crystal  case  method  remark  relative Gibbs energy of the pre-reactive complex (25 °C, separated reactants as zero) [kJ mol⁻¹]  ΔG‡(TS1) vs. separated reactants (Si–F formation, 25 °C) [kJ mol⁻¹]  G_rel of the 1st intermediate (adduct, T = 25 °C, referenced to separated reactants) [kJ mol⁻¹]  ΔG(separated reactants → transition state 2) for forming the Si–O bond at 25 °C [kJ mol⁻¹]  G_rel of intermediate 2 (adduct, 25 °C, reference: reactants at infinite separation) [kJ mol⁻¹]  ΔG‡ of TS3 (step with 2 H transfers) with respect to the separated reactants at 25 °C [kJ mol⁻¹]
breaking of the Si-N bond in a cluster model of SiCN, Si(NH2)3-NHSi(CH3)3, by HF with H3O⁺ participation in the aqueous phase  associative mechanism, 3 additional explicit waters, preformed etchant complex at 1 mol/L  ωB97M-V/SMD//B3LYP-D4  this method missed its lab check  -48.7  -30.1  -117.3  -66.4  -92.9  -73.6